DFT results

According to PBEsol, the 180° (010) wall between ferroelectric domains of Pca21 orthorhombic ZrO$_{2}$ (with the tetragonal pattern reversed and the polar layers in register, which is locally Pbca, strained across the polar axis by 0% along a and +1.5% along b) (remark: not checked against measurements) has a DW energy of -3 mJ/m², an activation energy for concerted one-step motion of the full wall with oxygen crossing the cation plane of 201.7 mJ/m² and a ΔP across the wall, with O crossing the cation plane of 134.2 μC cm⁻².

At the PBEsol level, wurtzite GaN co-doped with Zn (16.7% of cation sites) and Nb (8.33% of cation sites) (0 GPa, Ga$_{36}$Zn$_{8}$Nb$_{4}$N$_{48}$ quasirandom supercell, single configuration, one polar domain) (remark: not checked against measurements) shows a stiffness tensor element c$_{11}$ of 301 GPa, a stiffness tensor element c$_{12}$ of 127 GPa, a stiffness tensor element c$_{13}$ of 100 GPa, a stiffness tensor element c$_{33}$ of 322 GPa and a stiffness tensor element c$_{44}$ of 76 GPa.

According to ωB97M-V//ωB97X-D3(BJ), the gas-phase dissociation AsH2(NEtMe)⁺ → AsH2 + NEtMe⁺ (rearranged) (remark: not checked against measurements; the ion is at best metastable) has a reaction energy for dissociation at 0 K of -0.26 eV.

At the r2SCAN on HSE06 geometries level, interstitial iron (Fe$_{\mathrm{i}}$) in diamond cubic Si (charge +1, spin 3/2, about C3v symmetry, nucleus: Si with 4 Si at 2.33 to 2.35 Å, 4.8 Å from the atom with the most spin) shows a site spin magnetisation (Voronoi-cell integration) of 0.032 electrons.

At the scalar-relativistic LDA level, the tungsten–thallium neutral-atom pair in isolation (lowest potential curve found, separated-atom asymptote set to zero) (remark: not checked against measurements) shows an interaction energy ΔE$_{int}$ at 0.45 Å of 7862.4 eV, an interaction energy ΔE$_{int}$ at 0.5 Å of 5478.0 eV, an interaction energy ΔE$_{int}$ at 0.6 Å of 2811.1 eV, an interaction energy ΔE$_{int}$ at 0.7 Å of 1558.7 eV, an interaction energy ΔE$_{int}$ at 0.8 Å of 902.9 eV and an interaction energy ΔE$_{int}$ at 0.9 Å of 541.3 eV.

According to HSE06 on r2SCAN geometries, an O atom (bonded to 1 In, 1 Ga and 2 Zn; 3.05 Å from the defect) at interstitial H (charge +1; as a hydroxyl; nearest metals Ga at 2.5 Å, In at 2.7 Å, In at 2.7 Å, In at 2.8 Å and Zn at 3.1 Å) in low-density a-InGaZnO$_{4}$ (ρ = 5.53 g/cm³) (remark: such values missed their lab check; a learned potential made the glass) has a ¹⁷O quadrupole coupling C_Q (eQV_zz/h) of -2.77 MHz.

According to r2SCAN, polar o-phase (Pca21) HfO$_{2}$ containing uncompensated O vacancies at a site concentration of 3.12% ((111) film at -2% biaxial strain, Hf32O62 cell, uniform polarization reversal with oxygen crossing the cation planes, through Pbcm) (remark: the same calculation in r2SCAN+rVV10 missed its lab check; real films switch at far lower fields) has an intrinsic coercive field from the maximum slope of the switching path, forward of 16.2 MV/cm and a backward intrinsic coercive field (maximum-slope estimate from the switching path) of 16.2 MV/cm.

At the r2SCAN + T-matrix and Boltzmann transport level, Mg on Ge's site in zinc-blende GeSi (space group F-43m) (ordered model, neutral, 2 unpaired electrons, 1e20 defects/cm³) (remark: this method missed its lab check; leaves out scattering by the defect's spin or reorientation; the change in the bonds probably reaches beyond the atoms calculated; rough, as its electronic state depends on the k-points; the real, disordered material conducts heat much less well; sensitive to a small gap between the defect's levels) shows a κ$_{L}$ (300 K, defect mass perturbation only) of 90.9 W/mK and a lattice thermal conductivity at 300 K with defect scattering from force-constant changes only of 40.7 W/mK.